Computed values

| crystal | space group | system | method | remark | result | expt. |
|---|---|---|---|---|---|---|
| Ca<sub>4</sub>SiGeO<sub>8</sub> | Cmmm, No. 65 | - | hybrid DFT (HSE06) | - | calculated min. direct gap 5.905 eV | - |
| silver selenogallate | P3m1, No. 156 | - | hybrid DFT (HSE06) | - | calculated min. direct gap 1.136 eV | AgGaSe2 (chalcopyrite, I-42d): band gap = 1.8 eV (298 K) |
| rorisite (CaFCl) | - | +2.4% equibiaxial strain in (001), other strain components zero | hybrid DFT (HSE06) | - | calculated min. direct gap 7.349 eV | - |
| MgAc<sub>2</sub>O<sub>4</sub> | I4/mmm, No. 139 | - | sX-LDA | - | calculated min. direct gap 3.798 eV | - |
| C<sub>12</sub>H<sub>30</sub>I<sub>4</sub>N<sub>2</sub> | C2/m, No. 12 | at p = 6 GPa | HISS+SOC | - | calculated min. direct gap 3.063 eV | - |
| ZnPb<sub>3</sub>Se<sub>2</sub>Te<sub>2</sub> | Cmmm, No. 65 | - | M06-HF | doubtful: the step to a band edge, which was taken from another method's bands, may not hold here | calculated min. direct gap 5.688 eV | - |
| C<sub>2</sub>H<sub>6</sub>Hg<sub>2</sub>O<sub>6</sub>S<sub>2</sub> | C2/c, No. 15 | - | HSE06+D3(BJ) | - | calculated min. direct gap 4.332 eV; directional harmonic mean hole mass ⟨1/m<sub>h</sub>*⟩⁻¹ 1.060 m_e | - |
| wurtzite beryllium monoxide | - | - | GW (G₀W₀@PBE) | - | calculated min. direct gap 10.35 eV | band gap = 10.63 eV (wurtzite, 77 K, direct) |
| PbZnSeTe | P3m1 | - | HSE06@PBE | - | calculated min. direct gap 1.565 eV | - |
| HfWO<sub>5</sub> | C2/m, No. 12 | +0.5% strain applied along the [001] axis | HSE06@PBE | - | calculated min. direct gap 4.023 eV | - |
| CH<sub>3</sub>SiNO | Pnma, No. 62 | - | GW (G₀W₀@HSE06) | - | calculated min. direct gap 9.216 eV | - |
| Mg<sub>2</sub>CdZnTe<sub>4</sub> | Cm, No. 8 | - | evGW0@r2SCAN | - | calculated min. direct gap 2.802 eV | - |